DFT-PBEsol run on rhombohedral Sn3PbPd2 (R3m) (remark: metallic, and in good metals electrons carry most of the heat) finished: Debye velocity v_D = 1.66 km s⁻¹, fastest elastic wave speed in any crystal direction = 3.59 km s⁻¹, minimum sound velocity over all directions = 1.34 km s⁻¹, polycrystalline acoustic impedance = 32.5 MRayl, Cahill–Watson–Pohl κ_L,min at room temperature = 0.43 W/(m K)
DFT-PBEsol run on orthorhombic NbTaN (Pca2_1) (remark: metallic, and in good metals electrons carry most of the heat) finished: Debye velocity v_D = 3.97 km s⁻¹, fastest elastic wave speed in any crystal direction = 6.50 km s⁻¹, minimum sound velocity over all directions = 3.31 km s⁻¹, polycrystalline acoustic impedance = 77.5 MRayl, Cahill–Watson–Pohl κ_L,min at room temperature = 1.13 W/(m K)
r2SCAN+rVV10 run on cubic Tl2LaBa (Fm-3m) (remark: metallic, and in good metals electrons carry most of the heat) finished: Debye velocity v_D = 1.52 km s⁻¹, fastest elastic wave speed in any crystal direction = 2.99 km s⁻¹, minimum sound velocity over all directions = 0.96 km s⁻¹, polycrystalline acoustic impedance = 22.6 MRayl, Cahill–Watson–Pohl κ_L,min at room temperature = 0.29 W/(m K)
r2SCAN+rVV10 run on rhombohedral ZrSc2BaSe6 (R-3) finished: Debye velocity v_D = 2.42 km s⁻¹, fastest elastic wave speed in any crystal direction = 4.46 km s⁻¹, minimum sound velocity over all directions = 1.73 km s⁻¹, polycrystalline acoustic impedance = 17.2 MRayl, Cahill–Watson–Pohl κ_L,min at room temperature = 0.46 W/(m K)
DFT-r2SCAN run on orthorhombic CoNa2O3 (Cmcm) finished: Debye velocity v_D = 3.25 km s⁻¹, fastest elastic wave speed in any crystal direction = 6.42 km s⁻¹, minimum sound velocity over all directions = 2.47 km s⁻¹, polycrystalline acoustic impedance = 15.1 MRayl, Cahill–Watson–Pohl κ_L,min at room temperature = 0.90 W/(m K)
r2SCAN+rVV10 run on rhombohedral Lu2I3Cl3 (R32) finished: Debye velocity v_D = 0.91 km s⁻¹, fastest elastic wave speed in any crystal direction = 1.91 km s⁻¹, minimum sound velocity over all directions = 0.53 km s⁻¹, polycrystalline acoustic impedance = 6.4 MRayl, Cahill–Watson–Pohl κ_L,min at room temperature = 0.15 W/(m K)
DFT-r2SCAN run on K3Bi2O2F5 (I4/mmm) finished: Debye velocity v_D = 2.26 km s⁻¹, fastest elastic wave speed in any crystal direction = 4.82 km s⁻¹, minimum sound velocity over all directions = 1.54 km s⁻¹, polycrystalline acoustic impedance = 21.6 MRayl, Cahill–Watson–Pohl κ_L,min at room temperature = 0.65 W/(m K)
DFT-r2SCAN run on orthorhombic Ru2NiZrB2 (Cmmm) (remark: metallic, and in good metals electrons carry most of the heat) finished: Debye velocity v_D = 4.27 km s⁻¹, fastest elastic wave speed in any crystal direction = 7.22 km s⁻¹, minimum sound velocity over all directions = 3.39 km s⁻¹, polycrystalline acoustic impedance = 61.1 MRayl, Cahill–Watson–Pohl κ_L,min at room temperature = 1.26 W/(m K)
DFT-PBEsol run on monoclinic AuTlRb2S2 (C2/c) finished: Debye velocity v_D = 0.88 km s⁻¹, fastest elastic wave speed in any crystal direction = 2.62 km s⁻¹, minimum sound velocity over all directions = 0.44 km s⁻¹, polycrystalline acoustic impedance = 10.8 MRayl, Cahill–Watson–Pohl κ_L,min at room temperature = 0.19 W/(m K)
r2SCAN+rVV10 run on orthorhombic AgKO2 (Cmcm) finished: Debye velocity v_D = 1.78 km s⁻¹, fastest elastic wave speed in any crystal direction = 6.76 km s⁻¹, minimum sound velocity over all directions = 0.97 km s⁻¹, polycrystalline acoustic impedance = 15.9 MRayl, Cahill–Watson–Pohl κ_L,min at room temperature = 0.60 W/(m K)
DFT-r2SCAN run on tetragonal TiZnCu2S4 (I-4) finished: Debye velocity v_D = 2.76 km s⁻¹, fastest elastic wave speed in any crystal direction = 5.59 km s⁻¹, minimum sound velocity over all directions = 2.01 km s⁻¹, polycrystalline acoustic impedance = 21.8 MRayl, Cahill–Watson–Pohl κ_L,min at room temperature = 0.73 W/(m K)
r2SCAN+rVV10 run on tetragonal Ni2LaGe2 (I4/mmm) (remark: metallic, and in good metals electrons carry most of the heat) finished: Debye velocity v_D = 2.58 km s⁻¹, fastest elastic wave speed in any crystal direction = 5.24 km s⁻¹, minimum sound velocity over all directions = 2.02 km s⁻¹, polycrystalline acoustic impedance = 36.9 MRayl, Cahill–Watson–Pohl κ_L,min at room temperature = 0.72 W/(m K)